DFT results

## Ti(OMe)4 adsorbed on α-cristobalite SiO2(101) with 2.4 OSiMe3 and 2.4 OH per nm², non-dissociative adsorption, θ = 0.61 nm⁻²
RPBE-D3//r2SCAN+rVV10 results
remark: not checked against measurements; one of several forms of this termination; counts from the monomer, though the vapour can be largely dimers
binding energy to the surface (negative if bound): -0.87 eV